Computed values

rev-vdW-DF2 predicts that PbHgS2 in P-6m2 has a cell volume per atom of 32.5 Å³ per atom.